intermetallic BaMgSn [P4/nmm] was studied in r2SCAN, where its resistivity times mean free path along worst axis equals 376 ×10⁻¹⁶ Ω m².
Within r2SCAN, ScHf4Zr3N8 (scandium hafnium zirconium nitride) [R-3m] is found to have a resistivity times mean free path along worst axis of 9.36 ×10⁻¹⁶ Ω m².
Within r2SCAN, intermetallic Pd4Au3Ga2 [C2/m] is found to have a resistivity times mean free path along worst axis of 25.0 ×10⁻¹⁶ Ω m².
Within r2SCAN, intermetallic Zr2Rh3Sn2 [R3m] is found to have a resistivity times mean free path along worst axis of 38.3 ×10⁻¹⁶ Ω m² and a spin polarisation of current of 100 %.